Simulation summary

Crystal, Case, Functional, Remark, Result
gaseous GaCl2, name: gallium dichloride, G0W0@ωB97X-D3(BJ)//ωB97X-D3(BJ), not checked against measurements, "ionization energy of occupied level 1, counted from the highest, degenerate levels grouped 9.4 eV; ionization energy of occupied level 2, counted from the highest, degenerate levels grouped 11.9 eV; ionization energy of occupied level 3, counted from the highest, degenerate levels grouped 12.0 eV; ionization energy of occupied level 4, counted from the highest, degenerate levels grouped 12.4 eV; ionization energy of occupied level 5, counted from the highest, degenerate levels grouped 12.6 eV; ionization energy of occupied level 6, counted from the highest, degenerate levels grouped 12.8 eV"
gaseous ScCp2, name: bis(cyclopentadienyl)scandium, G0W0@ωB97X-D3(BJ)//ωB97X-D3(BJ), not checked against measurements, "ionization energy of occupied level 1, counted from the highest, degenerate levels grouped 4.8 eV; ionization energy of occupied level 2, counted from the highest, degenerate levels grouped 8.5 eV; ionization energy of occupied level 3, counted from the highest, degenerate levels grouped 8.8 eV; ionization energy of occupied level 4, counted from the highest, degenerate levels grouped 12.4 eV; ionization energy of occupied level 5, counted from the highest, degenerate levels grouped 12.9 eV; ionization energy of occupied level 6, counted from the highest, degenerate levels grouped 13.2 eV"
gaseous SnMe2Cl2, name: dichlorodimethyltin, G0W0@ωB97X-D3(BJ)//ωB97X-D3(BJ), -, "ionization energy of occupied level 1, counted from the highest, degenerate levels grouped 10.8 eV"
gaseous HfCpCl3, name: trichloro(cyclopentadienyl)hafnium, G0W0@ωB97X-D3(BJ)//ωB97X-D3(BJ), not checked against measurements, "ionization energy of occupied level 1, counted from the highest, degenerate levels grouped 10.0 eV; ionization energy of occupied level 2, counted from the highest, degenerate levels grouped 11.3 eV; ionization energy of occupied level 3, counted from the highest, degenerate levels grouped 11.7 eV; ionization energy of occupied level 4, counted from the highest, degenerate levels grouped 12.2 eV; ionization energy of occupied level 5, counted from the highest, degenerate levels grouped 12.7 eV; ionization energy of occupied level 6, counted from the highest, degenerate levels grouped 14.2 eV"
gaseous BCl(NEt2), name: chloro(diethylamido)boron, G0W0@ωB97X-D3(BJ)//ωB97X-D3(BJ), not checked against measurements, "ionization energy of occupied level 1, counted from the highest, degenerate levels grouped 8.0 eV; ionization energy of occupied level 2, counted from the highest, degenerate levels grouped 9.7 eV; ionization energy of occupied level 3, counted from the highest, degenerate levels grouped 11.8 eV; ionization energy of occupied level 4, counted from the highest, degenerate levels grouped 12.2 eV; ionization energy of occupied level 5, counted from the highest, degenerate levels grouped 12.3 eV; ionization energy of occupied level 6, counted from the highest, degenerate levels grouped 12.7 eV"
gaseous SiCl3(NH2), name: aminotrichlorosilane, G0W0@ωB97X-D3(BJ)//ωB97X-D3(BJ), -, "ionization energy of occupied level 1, counted from the highest, degenerate levels grouped 10.9 eV; ionization energy of occupied level 2, counted from the highest, degenerate levels grouped 11.8 eV; ionization energy of occupied level 3, counted from the highest, degenerate levels grouped 12.3 eV; ionization energy of occupied level 4, counted from the highest, degenerate levels grouped 12.8 eV; ionization energy of occupied level 5, counted from the highest, degenerate levels grouped 12.9 eV; ionization energy of occupied level 6, counted from the highest, degenerate levels grouped 14.7 eV"
gaseous BCl3(NHMe2), name: trichloro(dimethylamine)boron, G0W0@ωB97X-D3(BJ)//ωB97X-D3(BJ), -, "ionization energy of occupied level 1, counted from the highest, degenerate levels grouped 10.5 eV; ionization energy of occupied level 2, counted from the highest, degenerate levels grouped 10.9 eV; ionization energy of occupied level 3, counted from the highest, degenerate levels grouped 11.5 eV; ionization energy of occupied level 4, counted from the highest, degenerate levels grouped 11.6 eV; ionization energy of occupied level 5, counted from the highest, degenerate levels grouped 13.7 eV; ionization energy of occupied level 6, counted from the highest, degenerate levels grouped 14.0 eV"
gaseous LaCp2(SiH3), name: bis(cyclopentadienyl)(silyl)lanthanum, G0W0@ωB97X-D3(BJ)//ωB97X-D3(BJ), not checked against measurements, "ionization energy of occupied level 1, counted from the highest, degenerate levels grouped 7.4 eV; ionization energy of occupied level 2, counted from the highest, degenerate levels grouped 8.6 eV; ionization energy of occupied level 3, counted from the highest, degenerate levels grouped 9.0 eV; ionization energy of occupied level 4, counted from the highest, degenerate levels grouped 10.8 eV; ionization energy of occupied level 5, counted from the highest, degenerate levels grouped 12.3 eV; ionization energy of occupied level 6, counted from the highest, degenerate levels grouped 13.1 eV"